orthorhombic LuSmS₃ [Cmcm]
functional: r2SCAN shifted to the HSE06 gap
remark: 4f levels left out
calculated absorption edge offset above Eg: 1.08 eV
direct absorption onset at α = 10 μm⁻¹: 3.21 eV
coefficient of direct absorption for 589 nm light: 0.046 per μm
ideal solar conversion efficiency of a 0.5 micron thick PV cell without phonon-assisted absorption: 6.9 %